Computed values

With DFT (PBEsol), we obtain for CaCrO3 (Pnma) (remark: not the ground state) a magnetic moment of 0.40 μ_B/atom.
Calculations on MnCo<sub>4</sub>Pd (110) (P2/m) (4.4 Å thick) with r2SCAN meta-GGA yield a magnetic moment of 2.03 μ_B/atom.